Task: estimate the DFT (r2SCAN) result for Ba2Pd8As (Amm2, orthorhombic).
Answer: shear modulus 34.7 GPa, Young's modulus 93.4 GPa, Poisson ratio 0.35, density 9.10 g/cm³, hydrostatic bulk modulus 101 GPa and universal anisotropy index 0.38